DFT results

The reaction PhSH → S* + C6H5* + H* (in which further bonds part too; PhSH = benzenethiol) on pristine Ru(0001) (1.01 nm² cell) was studied in optB88-vdW//r2SCAN+rVV10 (remark: not checked against measurements; other bonds change too), where its E(adsorbed products) − E(separated reactants) equals -4.70 eV. an interstitial O$_2$ molecule in amorphous In-Ga-Zn oxide (In:Ga:Zn = 2:1:2) (at a site beside a void where it rests at charge 0 as a triplet O2 molecule, with O bonded to Zn at 2.36 Å, and O bonded to no metal) was studied in HSE06 (remark: a learned potential made the glass; not checked against measurements, and a related check on crystals missed; one site in one model), where its effective two-electron correlation energy (U_eff) equals 0.19 eV.